First-principles data

formula  method  result  expt.
D88 pentatitanium trisilicide  r2SCAN meta-GGA  E_form -0.80 eV atom⁻¹  formation enthalpy -138.4 kcal/mol (298 K)
orthorhombic Ag3PS4(100) covered by rock-salt NaI(110)  r²SCAN+rVV10  work of separation 0.465 J m-2; shortest interatomic distance across the interface 2.73 angstrom; potential step due to the interface dipole -0.742 eV  -